crystal, system, method, remark, on-site force constant of Cr along the softest direction [eV/Å²], middle eigenvalue of the on-site force-constant matrix of Cr [eV/Å²], on-site IFC of Cr (stiffest axis) [eV/Å²]
3C-SiC, "substitutional Cr on the C site, +2 charge state with 2 unpaired electrons, Cr displaced to an interstitial-like position next to a vacancy", PBEsol, "from a small supercell, whose images affect the defect strongly; the force constants are rough; sensitive to a small gap between the defect's levels", 18.2, 26.5, 29.4